Calculated properties

r²SCAN+rVV10 run on GaN(0001), with three F for every four top Ga atoms, top Ga atom (originally bonded to 3 N and 3 F) carrying 1 acac (the surface has 1 F fewer), A = 1.40 nm² per surface cell (remark: the polar slab has an unscreened field) finished: net Bader charge on the Ga atom = 1.83 e, total Bader charge of the ligands = -0.56 e, outward relaxation of the Ga atom = -0.01 Å, length of the shortest bond between Ga and a surface atom = 1.95 Å, number of surface atoms still bonded to the Ga atom = 3
r²SCAN+rVV10 run on F-terminated β-Ga₂O₃(010) (11.6 F/nm²), top Ga atom (originally bonded to 3 F and 2 O) carrying 2 SCH3 (the surface has 2 F fewer), A = 1.37 nm² per surface cell (remark: a state may be metastable; the surface is metastable, as it has a lower form) finished: net Bader charge on the Ga atom = 1.88 e, total Bader charge of the ligands = -0.60 e, outward relaxation of the Ga atom = 0.16 Å, length of the shortest bond between Ga and a surface atom = 1.87 Å, number of surface atoms still bonded to the Ga atom = 4
r2SCAN meta-GGA run on HfZrO₄ (HZO) in P-1, Ga-on-Hf substitution, alloy with an ordered atomic arrangement (remark: this charge state isn't settled) finished: net atomic charge of Ga from Bader analysis, defect charge state +1 = 2.00 e, net atomic charge of Ga from Bader analysis, defect charge state -3 = 0.99 e
r²SCAN+rVV10 run on GaF3(01-12) at its fivefold site, top Ga atom (originally bonded to 5 F) carrying 1 NH3, 2.01 nm² cell finished: net Bader charge on the Ga atom = 2.17 e, total Bader charge of the ligands = 0.20 e, outward relaxation of the Ga atom = 0.24 Å, length of the shortest bond between Ga and a surface atom = 1.90 Å, number of surface atoms still bonded to the Ga atom = 5